DFT results

compound & case & method & electron affinity [eV] \\
\hline
gallium nitride & (110)-oriented film, thickness: approx. 11 Å & MS2 & 4.17 \\